orthorhombic ordered SrNiSi0.5Ge2.5 (#38) / DFT-LDA (remark: doubtful: it includes the strain energy of another functional's geometry) / energy of mixing from SrNiSi3 and SrNiGe3 in the I4mm structure 7.711 meV/atom